Calculated properties

an intact O site in the near-interface region of HfO2 on Si(001) (0.3 Å into the amorphous HfO2 from interface 1, the upper (001) face of Si against HfO2, total charge +1, reaction: H in a bond of the channel → H on the interface's O) was studied in r²SCAN + harmonic transition-state theory (remark: one path at one site in one model; more than one step, with one saddle converged; only H's modes are counted; no tunnelling; not checked against measurements), where its forward H/D kinetic isotope effect at 125 °C equals 2.3, its forward H/D kinetic isotope effect at 400 °C equals 1.7, its kinetic isotope effect on the reverse rate constant, kH/kD, at 125 °C equals 5.9 and its kinetic isotope effect on the reverse rate constant, kH/kD, at 400 °C equals 2.9.

a threefold-coordinated Si atom with one dangling bond and three O neighbours, near the interface between SiO2 and Si(001) (3.1 Å into the amorphous SiO2 from interface 1, total charge 0, reaction: Si• + HF → Si-F + H) was studied in r²SCAN + harmonic transition-state theory (remark: one path at one site in one model; only H's modes are counted, with one too many at the saddle; no tunnelling; not checked against measurements), where its forward H/D kinetic isotope effect at 125 °C equals 3.2 and its forward H/D kinetic isotope effect at 400 °C equals 1.8.